CuAlCr2Se6 (No. 146)
functional: MACE-MPA-0 (machine-learned potential)
volume: 20.4 Å^3/atom

Co4Pd3Ni (No. 38), -3% biaxial strain in the (001) plane, other dimensions held
functional: PET-OMat-S (machine-learned potential)
energy relative to the unstrained structure: 29.35 meV atom⁻¹
⟨σ∥⟩ (tension positive): -12.30 GPa

VNbO4 (No. 51), no spin
functional: PBE+U
remark: doubtful: the average over energy may be far from the value at the Fermi level itself, and can even change the other way
near-Fermi-level density of states (DOS, window half-width ≈ 0.4 eV): 0.430 states/eV per atom

HgZnSTe (No. 156), +0.75% biaxial strain in the (0001) plane
functional: r2SCAN
volume: 27.6 Å^3/atom

thallous chloride (No. 63), +1% biaxial strain in the (100) plane, other dimensions held
functional: GLLB-SC
hole effective mass mh* harmonically averaged over directions: 0.550 m0
experiment: unstrained TlCl (CsCl structure, Pm-3m): hole mass 0.98 m_e (along perpendicular, polaron mass, X point)

zinc tungsten oxide, two-dimensional (2D) nanosheet
functional: HSE06@PBE
IP: 8.98 eV

Mg2CdZnO4 (No. 156), +2% biaxial strain in the (11-20) plane
functional: PBEsol
strain perpendicular to the (11-20) plane: -2.066 %

MnFe2CoNi8 (Pmm2)
functional: PBEsol
magnetic moment per atom: 1.31 μ_B/atom